Calculated properties

Q: What does HSE06 on r²SCAN geometries give for heavily doped InGaZnO₄ (R3m) in which 1.4×10²¹ vanadium atoms per cm³ replace 11.1% of the gallium atoms (crystal with separate Ga and Zn layers, neutral dopants in a periodic supercell, undoped r2SCAN lattice parameters, C_s site symmetry, without SOC) (remark: not checked against measurements; another form is close in energy, and other methods may prefer it)?
A: The mean energy of the majority-spin V d level in the conduction band (above the valence band edge) is 5.18 eV, the bottom of the majority-spin V d level in the conduction band (above the valence band edge) is 4.93 eV, the top of the majority-spin V d level in the conduction band (above the valence band edge) is 5.45 eV, the filling of the majority-spin V d level in the conduction band is 0.0 % and the share on V of the majority-spin V d level in the conduction band is 69 %.